Calculated properties

With HISS, we obtain for Si₄CSn₂Ge in P1 (remark: doubtful: it includes the strain energy of another functional's geometry) an E_rel (reference: Cm ordering, 100% unlike pairs) of -48.00 meV/atom.